Simulation summary

| Crystal | Space group | Method | Result |
|---|---|---|---|
| monoclinic MnInSi (manganese indium silicide) | P2_1, no. 4 | DFT (r2SCAN) | volume 17 Å3/atom |
| tetragonal SrMoC (strontium molybdenum carbide) | P4/nmm, no. 129 | DFT (r2SCAN) | volume 25 Å3/atom |
| orthorhombic RuIrSe4 (ruthenium iridium selenide) | Pnma, no. 62 | r2SCAN+rVV10 | ρ_calc 8.83 g/cc; decomposition energy (negative if stable) 49 meV atom⁻¹; E_coh 4.62 eV/atom; D(EF) 0.27 per eV per atom |
| tetragonal KCuNiF6 (potassium copper nickel fluoride) | P4/nmm, no. 129 | r2SCAN+U | theoretical smallest valence-to-conduction band separation at the same k-point 1.42 eV |